α-Al$_2$O$_3$ (R$\bar{3}$c, no. 167), ($\mathrm{F_{O}}$ + $\mathrm{Ca_{Al}}$) complex | PBE0 | complex binding energy ($\mathrm{Ca_{Al}}^{•}$ + $\mathrm{F_{O}}^{•}$ -> ($\mathrm{Ca_{Al}}$–$\mathrm{F_{O}}$)$^{••}$, energy released on pairing): 0.24 eV | complex binding energy ($\mathrm{Ca_{Al}}^{×}$ + $\mathrm{F_{O}}^{•}$ -> ($\mathrm{Ca_{Al}}$–$\mathrm{F_{O}}$)$^{•}$, energy released on pairing): 0.59 eV | complex binding energy ($\mathrm{Ca_{Al}}$′ + $\mathrm{F_{O}}^{•}$ -> ($\mathrm{Ca_{Al}}$–$\mathrm{F_{O}}$)$^{×}$, energy released on pairing): 0.90 eV | complex binding energy ($\mathrm{Ca_{Al}}$′ + $\mathrm{F_{O}}$′ -> ($\mathrm{Ca_{Al}}$–$\mathrm{F_{O}}$)′′, energy released on pairing): 0.64 eV
Ni$_4$Ir$_3$ (I4/mmm, no. 139), (001) facet, terminated by Ni over Ir and Ni | r²SCAN | work function Φ: 4.66 eV
LiSCN (Pnma, no. 62), (111) facet, terminated by half a plane of N over C, from the bulk band edges | HSE | electron affinity: 1.91 eV
tetragonal perovskite SrSnO$_3$, $\mathrm{O_{i}}$ center | r²SCAN with HSE06 band edges (remark: further charges may be stable) | E(+1/0) - E$_{VBM}$: 0.73 eV | donor ionization energy (+1/0): 2.75 eV | E(0/−2) - E$_{VBM}$: 2.97 eV | E$_{CBM}$ - E(0/−2): 0.51 eV
ZnSe$_{0.378}$Te$_{0.622}$ (F$\bar{4}$3m, no. 216), random-alloy phase | HSE | calculated E$_g$ (with SOC): 1.90 eV | calculated bowing parameter b of the energy gap: 1.12 eV
L12 ScAl$_3$, dilute limit of Ru doping | r²SCAN (remark: it replaces Al) | ΔH$_{soln}$ (at solute saturation): 0.78 eV | change in volume on solute incorporation: -2.7 Å³ per solute atom
tetragonal LaOF (P4/nmm, no. 129), $\mathrm{O_{F}}$ center | r²SCAN with HSE06 band edges (remark: further charges may be stable) | ZPL of the conduction-band-to-defect transition (initial charge state 0): 4.96 eV | relaxation energy for electron capture in charge state 0: 1.28 eV | mean energy of the phonons coupled to electron capture by a center of charge 0: 38 meV | Huang–Rhys factor S (lower bound, electron capture, q = 0): 33.6 | classical barrier for nonradiative electron capture in the 0 charge state: 2.66 eV | PL band maximum ħω_max for radiative capture of a CBM electron in charge state 0: 3.68 eV
BaMo0.7Sn0.3(PO4)2 (P-1), random alloy | r²SCAN+U | cell volume per atom: 14.2 A^3/atom